Relaxed structures from a DFT study of these cases:
- N on O's site with added H near the interface of amorphous SiO2 on β-Ga2O3(-201)
- N on O's site near the interface of amorphous SiO2 on β-Ga2O3(-201)

They can include metastable forms and reference structures, such as a clean host or a free molecule. Learned potentials proposed many of the starting structures, and made any amorphous part.

A periodic cell (Ga60HNO155Si33, charge +1, net moment 1 μB), relaxed in r2SCAN:
250
Lattice="10.5862 0 0 0.3246 10.5813 0 0 0 27.0751" pbc="T T T"
Ga 4.093 6.846 0.304
Ga 7.994 0.606 0.371
Ga 10.266 2.897 0.64
Ga 1.76 4.77 0.686
O 9.784 1.114 0.836
O 3.512 5.174 0.846
O 5.822 7.186 0.891
O 8.051 9.405 0.889
O 8.966 6.544 1.048
O 1.426 3.037 1.126
O 2.067 0.336 1.223
Ga 6.375 8.851 1.306
O 10.762 8.892 1.261
O 6.945 1.652 1.413
O 3.032 8.009 1.385
O 4.116 2.39 1.478
O 6.296 4.487 1.454
O 5.135 10.123 1.52
O 9.074 3.867 1.576
O 0.834 5.983 1.689
Ga 4.56 4.1 2.212
Ga 0.153 0.088 2.277
Ga 5.319 1.224 2.336
Ga 7.444 3.25 2.303
Ga 6.587 6.117 2.317
Ga 9.034 8.468 2.265
Ga 2.476 2.105 2.409
Ga 1.472 7.557 2.426
Ga 3.523 9.62 2.412
Ga 9.695 5.468 2.532
O 7.201 8.007 2.967
O 0.791 1.53 3.322
O 1.705 9.323 3.329
O 9.525 10.062 3.262
O 2.984 3.686 3.409
O 7.956 5.322 3.443
O 5.081 5.69 3.381
O 10.043 7.295 3.411
O 3.488 0.753 3.46
O 5.787 2.886 3.455
O 6.363 0.116 3.641
O 8.53 2.292 3.664
O 10.712 4.391 3.744
O 4.532 8.554 3.677
O 2.31 6.549 3.795
Ga 8.035 0.614 4.166
Ga 10.229 2.69 4.201
Ga 1.843 4.827 4.228
Ga 4.041 6.883 4.247
Ga 6.196 9.053 4.242
Ga 1.541 9.433 5.218
Ga 3.41 0.95 5.298
Ga 5.598 3.092 5.258
Ga 7.779 5.229 5.281
Ga 9.937 7.331 5.274
O 5.089 1.426 5.883
O 7.28 3.567 5.882
O 9.459 5.668 5.903
O 1.023 7.786 5.866
O 3.21 9.856 5.856
O 0.056 0.048 6.016
O 6.587 6.426 6.01
O 8.732 8.531 5.98
O 7.891 0.731 6.051
O 2.252 2.15 6.085
O 10.092 2.821 6.08
O 4.434 4.266 6.067
O 1.673 4.923 6.098
O 3.847 7.043 6.095
O 6.018 9.179 6.07
Ga 9.396 10.054 7.03
Ga 6.105 0.373 7.103
Ga 0.695 1.567 7.087
Ga 8.309 2.465 7.077
Ga 2.894 3.679 7.098
Ga 10.511 4.553 7.098
Ga 5.048 5.806 7.068
Ga 2.082 6.677 7.07
Ga 7.204 7.943 7.069
Ga 4.237 8.81 7.098
O 9.506 1.225 8.101
O 3.272 5.423 8.103
O 0.546 6.08 8.143
O 5.454 7.562 8.074
O 2.694 8.201 8.116
O 7.624 9.692 8.066
O 4.873 10.356 8.115
O 6.776 1.887 8.178
O 1.097 3.321 8.168
O 8.953 3.968 8.174
O 1.703 0.503 8.336
O 6.074 4.746 8.31
O 8.244 6.858 8.283
O 10.41 8.967 8.26
O 3.909 2.632 8.375
Ga 7.759 5.183 8.836
Ga 9.945 7.287 8.808
Ga 1.52 9.399 8.841
Ga 3.393 0.95 8.943
Ga 5.59 3.083 8.94
Ga 3.107 5.546 9.941
Ga 5.264 7.702 9.92
Ga 7.436 9.835 9.919
Ga 9.332 1.361 9.951
Ga 0.963 3.411 10.033
O 6.979 8.121 10.417
O 9.153 10.248 10.42
O 4.789 6.013 10.467
O 0.42 1.766 10.61
O 2.628 3.907 10.625
O 7.624 5.269 10.722
O 9.818 7.296 10.678
O 4.181 8.939 10.666
O 1.319 9.444 10.691
O 5.993 0.347 10.838
O 3.184 1.162 10.769
O 5.57 3.267 10.814
O 2.017 6.784 10.76
O 10.385 4.532 11.033
N 8.221 2.417 11.15
Ga 7.975 7.048 11.573
Ga 10.215 9.164 11.572
Ga 0.501 6.184 11.69
Ga 2.703 8.381 11.722
Ga 1.51 0.688 11.842
Ga 5.706 4.964 11.758
Ga 3.63 2.795 11.937
Ga 8.69 4.165 11.865
Ga 4.684 10.46 11.933
Ga 6.494 1.83 11.96
O 8.672 8.615 12.491
O 6.374 6.47 12.633
O 10.42 0.135 12.655
O 2.952 10.016 12.674
O 4.828 1.591 12.775
O 4.223 4.417 12.848
O 0.695 7.851 12.826
O 2.001 2.285 12.901
O 8.955 5.886 12.938
O 1.447 5.181 13.036
O 3.641 7.299 13.001
O 6.994 3.705 13.204
O 5.668 9.363 13.188
O 7.502 0.684 13.431
Ga 7.437 9.455 13.513
Ga 9.249 1.054 13.591
O 9.764 2.899 13.642
Ga 3.133 5.691 13.585
Ga 1.024 3.531 13.722
Ga 5.367 7.624 13.713
Si 8.39 6.555 14.399
H 9.421 3.278 14.474
O 7.358 7.822 14.532
Si 0.538 7.875 14.45
Si 6.93 3.898 14.833
O 0.814 9.39 14.941
O 9.757 7.208 15.017
O 1.648 6.893 15.095
O 7.801 5.24 15.187
O 0.707 4.199 15.409
O 4.806 7.215 15.398
O 9.307 0.521 15.543
O 7.68 2.585 15.52
O 5.47 3.969 15.534
O 3.11 5.148 15.638
Si 1.476 5.508 15.943
Si 0.53 10.436 16.119
O 1.169 1.136 16.309
Si 8.068 1.298 16.418
O 3.203 2.795 16.423
Si 4.138 4.105 16.424
Si 4.835 8.028 16.751
O 3.896 9.381 16.824
O 6.869 0.324 16.861
O 6.369 8.472 17.124
Si 2.123 2.01 17.333
O 0.908 5.9 17.373
O 0.439 9.566 17.446
O 8.909 1.704 17.714
O 4.422 4.583 17.944
O 4.225 7.154 17.991
Si 6.747 9.768 17.998
O 3.04 1.063 18.233
O 8.094 4.122 18.168
O 1.269 2.944 18.341
Si 3.807 10.107 18.287
O 9.107 6.422 18.686
Si 4.836 5.917 18.818
O 6.443 6.101 18.775
Si 10.725 6.261 18.757
O 5.363 10.12 18.815
Si 8.434 2.716 18.882
Si 0.969 9.206 18.951
O 8 9.521 18.997
Si 7.871 5.449 19.084
O 2.559 9.446 19.111
O 0.726 7.654 19.274
O 7.053 2.174 19.537
O 0.5 5.055 19.75
Si 0.599 3.444 19.75
O 10.539 10.103 19.846
O 9.697 2.811 19.872
O 4.279 5.916 20.331
Si 8.988 9.789 20.273
O 7.869 4.955 20.62
Si 6.912 1.547 21.045
O 8.076 0.445 21.101
O 1.395 3.055 21.068
O 5.459 0.879 21.255
O 9.088 8.545 21.301
O 3.29 10.293 21.712
Si 4.37 5.602 21.942
Si 7.275 4.351 22.013
O 7.3 2.732 22.064
O 5.712 4.726 22.149
Si 4.116 0.819 22.161
O 3.537 2.308 22.181
O 3.009 4.808 22.339
Si 2.329 3.343 22.356
O 0.869 8.797 22.529
Si 9.809 8.658 22.765
Si 2.148 9.785 22.819
O 4.503 6.889 22.916
O 8.252 4.924 23.151
O 1.179 0.595 23.298
O 9.261 10.013 23.483
O 9.303 7.347 23.57
O 4.551 0.505 23.682
O 1.457 3.104 23.724
O 3.056 9.193 24.013
Si 8.254 6.219 24.126
O 6.715 6.634 24.247
Si 0.908 1.727 24.397
Si 5.207 7.182 24.385
Si 4.395 9.893 24.645
O 9.913 1.608 24.735
O 5.519 8.762 24.66
Si 8.985 0.247 24.882
O 8.71 5.79 25.597
O 4.261 6.673 25.576
O 7.667 0.724 25.653
O 1.656 1.431 25.818
O 9.923 9.698 25.891
O 4.072 10.479 26.119
O 0.226 7.228 26.298
O 1.799 9.375 26.326
Si 2.249 0.171 26.667
O 10.709 4.633 26.704
Si 0.365 8.779 26.684
Si 9.781 6.038 26.758

A periodic cell (Ga60HNO155Si33), relaxed in r2SCAN:
250
Lattice="10.5862 0 0 0.3246 10.5813 0 0 0 27.0751" pbc="T T T"
Ga 4.092 6.857 0.309
Ga 7.993 0.609 0.379
Ga 10.264 2.9 0.645
Ga 1.759 4.776 0.688
O 9.786 1.115 0.835
O 3.513 5.179 0.835
O 5.822 7.191 0.894
O 8.048 9.408 0.891
O 8.964 6.547 1.047
O 1.429 3.038 1.115
O 2.068 0.34 1.223
Ga 6.374 8.855 1.324
O 10.757 8.898 1.261
O 6.941 1.657 1.413
O 3.028 8.017 1.386
O 4.117 2.391 1.477
O 6.296 4.487 1.452
O 5.133 10.128 1.522
O 9.069 3.872 1.571
O 0.831 5.992 1.682
Ga 4.56 4.102 2.213
Ga 0.153 0.089 2.282
Ga 5.318 1.226 2.345
Ga 7.444 3.251 2.311
Ga 6.587 6.117 2.318
Ga 9.034 8.471 2.27
Ga 2.476 2.107 2.409
Ga 1.472 7.558 2.435
Ga 3.524 9.622 2.423
Ga 9.694 5.471 2.535
O 7.204 8.006 2.97
O 0.791 1.535 3.314
O 1.705 9.326 3.331
O 9.525 10.064 3.261
O 2.981 3.692 3.397
O 7.955 5.318 3.442
O 5.079 5.691 3.375
O 10.044 7.296 3.411
O 3.489 0.756 3.462
O 5.786 2.886 3.457
O 6.371 0.107 3.634
O 8.537 2.285 3.655
O 0.134 4.386 3.729
O 4.543 8.547 3.67
O 2.319 6.543 3.786
Ga 8.037 0.613 4.176
Ga 10.231 2.69 4.209
Ga 1.845 4.826 4.237
Ga 4.046 6.881 4.256
Ga 6.202 9.05 4.257
Ga 1.538 9.434 5.23
Ga 3.409 0.946 5.309
Ga 5.596 3.088 5.267
Ga 7.776 5.231 5.287
Ga 9.934 7.333 5.282
O 3.217 9.844 5.842
O 5.095 1.415 5.872
O 7.285 3.561 5.867
O 9.465 5.66 5.885
O 1.029 7.778 5.851
O 0.049 0.052 6.01
O 6.581 6.428 6.001
O 8.724 8.534 5.97
O 7.889 0.731 6.052
O 2.248 2.151 6.074
O 10.092 2.822 6.078
O 4.43 4.265 6.062
O 1.675 4.921 6.098
O 3.847 7.038 6.097
O 6.016 9.175 6.076
Ga 9.39 10.055 7.042
Ga 6.1 0.374 7.122
Ga 0.692 1.568 7.096
Ga 8.303 2.467 7.083
Ga 2.891 3.674 7.109
Ga 10.508 4.552 7.106
Ga 5.047 5.802 7.079
Ga 2.081 6.673 7.079
Ga 7.202 7.94 7.081
Ga 4.235 8.806 7.112
O 9.498 1.229 8.1
O 3.275 5.418 8.108
O 0.541 6.082 8.13
O 5.454 7.553 8.078
O 2.688 8.2 8.107
O 7.624 9.689 8.069
O 4.863 10.356 8.106
O 6.768 1.895 8.169
O 1.1 3.318 8.162
O 8.949 3.97 8.164
O 10.416 8.954 8.238
O 1.714 0.487 8.309
O 6.083 4.734 8.296
O 8.256 6.842 8.263
O 3.914 2.617 8.363
Ga 9.945 7.284 8.824
Ga 1.516 9.397 8.848
Ga 7.76 5.179 8.857
Ga 3.389 0.943 8.962
Ga 5.585 3.083 8.958
Ga 5.281 7.676 9.939
Ga 7.454 9.818 9.94
Ga 9.312 1.386 9.959
Ga 0.971 3.391 10.043
Ga 3.123 5.528 9.959
O 7.004 8.094 10.391
O 9.18 10.232 10.399
O 4.811 5.983 10.469
O 0.452 1.728 10.565
O 2.64 3.883 10.613
O 7.632 5.254 10.727
O 9.828 7.279 10.68
O 4.197 8.921 10.664
O 1.336 9.402 10.684
O 5.986 0.351 10.797
O 3.182 1.143 10.776
O 5.545 3.268 10.818
O 2.024 6.754 10.77
O 10.384 4.522 11.003
N 8.33 2.306 11.343
Ga 7.981 7.041 11.594
Ga 10.237 9.154 11.597
Ga 0.498 6.158 11.704
Ga 2.713 8.365 11.719
Ga 8.691 4.127 11.85
Ga 5.712 4.943 11.81
Ga 1.51 0.675 11.874
Ga 6.479 1.843 11.917
Ga 4.703 10.447 11.945
Ga 3.616 2.79 11.956
O 8.669 8.616 12.474
O 6.376 6.481 12.625
O 10.421 0.125 12.654
O 2.969 9.998 12.675
Ga 9.089 1.312 12.828
O 4.827 1.587 12.764
O 0.708 7.832 12.826
O 1.991 2.286 12.902
O 4.201 4.419 12.866
O 8.96 5.88 12.934
O 1.437 5.146 13.046
O 3.659 7.29 12.993
O 6.953 3.736 13.209
O 5.722 9.361 13.175
O 7.501 0.686 13.469
Ga 3.11 5.701 13.598
Ga 7.501 9.478 13.573
O 9.79 2.921 13.672
Ga 5.387 7.639 13.708
Ga 1.006 3.506 13.781
Si 8.413 6.54 14.408
O 7.392 7.816 14.541
Si 0.562 7.865 14.456
H 9.396 3.06 14.553
Si 6.948 3.882 14.846
O 0.853 9.364 14.947
O 9.791 7.174 15.023
O 1.684 6.862 15.07
O 7.8 5.241 15.196
O 4.815 7.242 15.39
O 7.726 2.586 15.512
O 0.763 4.186 15.474
O 5.489 3.934 15.566
O 9.234 0.349 15.667
O 3.149 5.152 15.689
Si 1.517 5.508 15.974
Si 0.473 10.415 16.105
O 1.113 1.14 16.295
Si 8.079 1.254 16.388
O 3.202 2.775 16.449
Si 4.155 4.074 16.45
Si 4.831 8.038 16.752
O 3.879 9.378 16.844
O 6.798 0.385 16.879
O 6.354 8.498 17.141
Si 2.073 1.994 17.312
O 0.935 5.955 17.386
O 0.535 9.523 17.44
O 8.86 1.716 17.719
O 4.452 4.556 17.973
O 4.219 7.133 17.973
Si 6.721 9.815 17.993
O 2.959 1.04 18.242
O 8.064 4.149 18.169
O 1.244 2.948 18.333
Si 3.783 10.104 18.303
O 9.111 6.437 18.687
Si 4.841 5.914 18.813
O 6.443 6.138 18.796
Si 10.731 6.278 18.766
O 5.339 10.146 18.831
Si 8.398 2.733 18.864
Si 0.992 9.196 18.956
O 7.981 9.56 18.992
Si 7.869 5.474 19.086
O 2.583 9.408 19.168
O 0.72 7.656 19.332
O 7.019 2.218 19.556
Si 0.57 3.445 19.735
O 0.492 5.057 19.746
O 10.545 10.112 19.825
O 9.661 2.834 19.864
Si 8.991 9.82 20.247
O 4.276 5.924 20.328
O 7.868 4.985 20.628
O 8.101 0.483 21.085
Si 6.919 1.568 21.051
O 1.359 3.059 21.066
O 5.481 0.874 21.294
O 9.075 8.581 21.291
O 3.296 10.298 21.718
Si 4.364 5.606 21.933
Si 7.274 4.367 22.011
O 3.529 2.319 22.136
O 7.304 2.749 22.08
Si 4.115 0.833 22.16
O 5.708 4.735 22.154
Si 2.316 3.348 22.332
O 3.001 4.811 22.327
O 0.86 8.811 22.524
Si 9.797 8.684 22.75
Si 2.142 9.794 22.812
O 4.491 6.89 22.915
O 8.246 4.943 23.155
O 1.17 0.604 23.287
O 9.258 10.037 23.481
O 9.288 7.374 23.56
O 4.506 0.55 23.702
O 1.47 3.106 23.719
O 3.04 9.203 24.015
Si 8.249 6.24 24.123
O 6.709 6.649 24.254
Si 0.919 1.732 24.394
Si 5.201 7.201 24.374
O 5.516 8.787 24.613
Si 4.382 9.906 24.639
O 9.926 1.617 24.749
Si 8.989 0.26 24.886
O 8.711 5.811 25.592
O 4.26 6.712 25.578
O 7.673 0.74 25.658
O 1.678 1.429 25.807
O 9.917 9.699 25.889
O 4.075 10.459 26.13
O 0.226 7.234 26.298
O 1.792 9.381 26.327
Si 2.253 0.169 26.67
O 10.706 4.639 26.702
Si 0.36 8.785 26.686
Si 9.781 6.044 26.759

A periodic cell (Ga60HNO155Si33), relaxed in r2SCAN:
250
Lattice="10.5862 0 0 0.3246 10.5813 0 0 0 27.0751" pbc="T T T"
Ga 4.087 6.84 0.338
Ga 7.985 0.614 0.35
Ga 10.263 2.916 0.622
Ga 1.76 4.781 0.689
O 9.769 1.137 0.82
O 3.503 5.178 0.893
O 5.818 7.194 0.895
O 8.043 9.416 0.87
O 8.973 6.586 1.049
O 1.411 3.06 1.147
O 2.045 0.371 1.211
O 10.761 8.922 1.241
Ga 6.37 8.864 1.292
O 6.93 1.668 1.377
O 6.291 4.5 1.439
O 3.013 8.028 1.361
O 4.104 2.4 1.457
O 9.062 3.897 1.537
O 5.119 10.133 1.47
O 0.815 6.015 1.649
Ga 4.562 4.099 2.214
Ga 9.03 8.473 2.239
Ga 0.142 0.105 2.261
Ga 5.309 1.23 2.303
Ga 7.441 3.258 2.272
Ga 6.585 6.126 2.312
Ga 2.471 2.112 2.405
Ga 1.456 7.576 2.416
Ga 3.516 9.633 2.386
Ga 9.687 5.485 2.523
O 7.203 8.018 2.953
O 9.516 10.072 3.238
O 0.785 1.534 3.314
O 1.702 9.339 3.306
O 3.49 0.755 3.432
O 5.783 2.891 3.426
O 2.991 3.679 3.414
O 7.956 5.336 3.427
O 5.086 5.694 3.378
O 10.051 7.314 3.392
O 6.359 0.119 3.595
O 8.528 2.297 3.62
O 4.537 8.559 3.633
O 10.716 4.395 3.7
O 2.316 6.546 3.749
Ga 8.025 0.625 4.142
Ga 10.222 2.7 4.18
Ga 1.842 4.832 4.204
Ga 4.039 6.896 4.223
Ga 6.195 9.063 4.224
Ga 5.589 3.103 5.231
Ga 1.528 9.456 5.195
Ga 3.406 0.958 5.274
Ga 7.768 5.246 5.269
Ga 9.928 7.352 5.256
O 5.087 1.432 5.841
O 7.274 3.576 5.839
O 1.024 7.799 5.816
O 3.205 9.862 5.813
O 9.457 5.679 5.858
O 8.718 8.547 5.947
O 0.04 0.068 5.982
O 7.876 0.743 6.021
O 2.238 2.16 6.032
O 10.077 2.835 6.045
O 4.432 4.28 6.039
O 6.572 6.45 5.972
O 6.009 9.195 6.042
O 1.663 4.939 6.06
O 3.837 7.062 6.063
Ga 5.041 5.827 7.043
Ga 2.07 6.698 7.033
Ga 7.194 7.954 7.049
Ga 9.382 10.073 7.011
Ga 6.089 0.387 7.089
Ga 0.685 1.581 7.059
Ga 8.295 2.482 7.051
Ga 2.879 3.686 7.053
Ga 10.495 4.571 7.069
Ga 4.221 8.829 7.074
O 3.263 5.438 8.047
O 5.439 7.586 8.041
O 7.614 9.695 8.037
O 9.486 1.242 8.069
O 6.75 1.913 8.136
O 1.097 3.328 8.096
O 8.935 3.987 8.123
O 0.537 6.105 8.092
O 2.676 8.22 8.084
O 4.849 10.376 8.07
O 8.241 6.851 8.245
O 10.41 8.972 8.204
O 1.705 0.51 8.293
O 3.894 2.634 8.322
O 6.083 4.776 8.273
Ga 9.933 7.303 8.786
Ga 1.502 9.419 8.83
Ga 3.384 0.959 8.942
Ga 5.565 3.122 8.884
Ga 7.765 5.187 8.866
Ga 9.288 1.393 9.93
Ga 3.074 5.569 9.876
Ga 5.239 7.742 9.891
Ga 7.463 9.776 9.903
Ga 0.97 3.407 9.961
O 4.758 6.044 10.388
O 6.971 8.076 10.378
O 9.166 10.238 10.361
O 0.421 1.772 10.536
O 2.628 3.917 10.54
O 9.796 7.328 10.641
O 4.157 8.984 10.623
O 5.931 0.299 10.709
O 7.624 5.225 10.744
O 2.02 6.799 10.729
O 1.301 9.447 10.67
O 3.184 1.186 10.76
O 5.522 3.31 10.761
O 10.365 4.62 10.75
N 8.257 2.32 11.263
Ga 0.451 6.215 11.587
Ga 7.952 7.033 11.602
Ga 10.208 9.218 11.614
Ga 6.471 1.784 11.689
Ga 5.647 5.016 11.677
Ga 2.673 8.44 11.684
Ga 8.875 4.089 11.781
Ga 1.467 0.746 11.889
Ga 3.564 2.822 11.902
Ga 4.684 10.459 11.941
O 8.642 8.634 12.438
O 6.333 6.454 12.603
O 10.376 0.198 12.654
O 4.88 1.668 12.702
O 2.95 10.063 12.659
O 4.135 4.477 12.786
O 0.73 7.859 12.797
Ga 9.062 1.446 12.868
O 1.967 2.339 12.873
O 1.314 5.14 12.883
O 8.925 5.898 12.903
O 3.651 7.361 12.919
O 5.719 9.361 13.157
O 9.676 3.153 13.334
Ga 2.957 5.778 13.323
O 7.495 0.7 13.444
H 5.823 2.971 13.593
O 6.592 3.594 13.614
Ga 7.506 9.495 13.572
Ga 0.842 3.527 13.709
Ga 5.38 7.628 13.708
Si 8.453 6.524 14.405
Si 0.636 7.801 14.433
O 7.411 7.789 14.509
O 1.767 6.706 14.941
O 9.845 7.153 14.988
O 0.941 9.277 14.985
Si 6.986 3.876 15.207
O 7.877 5.231 15.234
O 0.927 4.122 15.424
O 4.801 7.221 15.374
O 9.316 0.315 15.71
O 7.731 2.535 15.729
O 5.586 4.044 16.003
Si 1.586 5.447 16.024
Si 0.56 10.365 16.12
O 3.176 5.19 16.202
O 1.224 1.075 16.275
Si 8.17 1.181 16.495
O 3.344 2.7 16.568
Si 4.177 4.064 16.79
Si 4.854 7.949 16.775
O 6.891 0.279 16.931
O 3.895 9.283 16.898
O 6.384 8.407 17.145
Si 2.151 1.917 17.332
O 0.758 6.009 17.273
O 0.616 9.509 17.479
O 8.95 1.616 17.837
O 4.288 7.032 18.006
Si 6.765 9.708 18.017
O 8.175 4.119 18.229
O 2.971 0.941 18.301
O 1.287 2.882 18.315
O 4.45 4.434 18.354
Si 3.818 10.013 18.357
Si 10.726 6.259 18.746
O 9.111 6.432 18.793
Si 8.495 2.696 18.93
O 6.477 6.073 18.907
O 5.385 10.051 18.856
Si 4.872 5.889 18.972
Si 1.034 9.152 18.998
O 8.017 9.444 19.021
Si 7.91 5.421 19.172
O 2.629 9.321 19.242
O 0.754 7.609 19.337
O 7.088 2.228 19.594
Si 0.663 3.412 19.724
O 0.576 5.021 19.669
O 9.759 2.805 19.933
O 10.568 10.058 19.862
Si 9.01 9.758 20.27
O 4.309 6.068 20.472
O 7.92 4.906 20.704
O 1.52 3.058 21.026
O 8.069 0.417 21.09
Si 6.925 1.546 21.061
O 5.442 0.927 21.231
O 9.104 8.524 21.318
O 3.284 10.328 21.745
Si 4.394 5.633 22.038
O 7.296 2.695 22.137
Si 7.285 4.317 22.078
Si 4.146 0.814 22.191
O 5.729 4.733 22.211
O 3.55 2.289 22.369
Si 2.35 3.349 22.38
O 3.04 4.809 22.405
O 0.881 8.802 22.568
Si 9.818 8.644 22.774
Si 2.157 9.795 22.848
O 4.518 6.904 23.028
O 8.238 4.898 23.235
O 1.18 0.589 23.36
O 9.239 9.995 23.479
O 4.691 0.38 23.647
O 9.328 7.33 23.586
O 1.382 3.133 23.692
O 3.084 9.194 24.025
Si 8.267 6.223 24.162
O 6.745 6.691 24.297
Si 0.849 1.766 24.388
Si 5.218 7.165 24.493
O 9.848 1.631 24.685
Si 4.406 9.899 24.682
Si 8.952 0.254 24.859
O 5.465 8.728 24.907
O 7.632 0.716 25.636
O 8.721 5.808 25.635
O 4.269 6.555 25.631
O 1.549 1.517 25.848
O 9.917 9.732 25.885
O 3.699 0.058 26.071
O 0.24 7.263 26.286
O 1.794 9.436 26.303
Si 2.206 0.254 26.65
O 0.144 4.654 26.689
Si 0.37 8.817 26.666
Si 9.811 6.068 26.773
